First-principles data

Within PBE, a sheet of WMoS3Se (remark: doubtful) is found to have an ionisation energy of 5.84 eV.